nickel trialuminide (NiAl3) (Pnma, orthorhombic) (Fe3C-type structure (c < a < b), (110)[001] shear, other stress components relaxed) was studied in r2SCAN meta-GGA (remark: past the peak, where the crystal may have given way), where its separation of the neighboring aluminum atoms pulled apart most when sheared to 13.6% strain equals 3.480 angstrom.
Within r2SCAN meta-GGA, scandium trialuminide (Al3Sc) (Pm-3m, cubic) (L1₂ structure, shear on (001) along [110], all other stresses relaxed) is found to have a separation of the neighboring aluminum atoms pulled apart most when sheared to 0% strain of 2.887 angstrom, a separation of the neighboring aluminum atoms pulled apart most when sheared to 1.4% strain of 2.902 angstrom, a separation of the neighboring aluminum atoms pulled apart most when sheared to 3.5% strain of 2.925 angstrom, a separation of the neighboring aluminum atoms pulled apart most when sheared to 7% strain of 2.968 angstrom, a separation of the neighboring aluminum atoms pulled apart most when sheared to 10.5% strain of 3.016 angstrom and a separation of the neighboring aluminum atoms pulled apart most when sheared to 14% strain of 3.069 angstrom.
platinum dialuminide (PtAl2) (Fm-3m, cubic) (CaF2-type, under pure shear stress on (110) along [1-10]) was studied in r2SCAN meta-GGA, where its separation of the neighboring aluminum atoms pulled apart most when sheared to 0% strain equals 2.949 angstrom, its separation of the neighboring aluminum atoms pulled apart most when sheared to 1.4% strain equals 2.970 angstrom, its separation of the neighboring aluminum atoms pulled apart most when sheared to 3.5% strain equals 3.003 angstrom, its separation of the neighboring aluminum atoms pulled apart most when sheared to 7% strain equals 3.061 angstrom and its separation of the neighboring aluminum atoms pulled apart most when sheared to 10.5% strain equals 3.121 angstrom.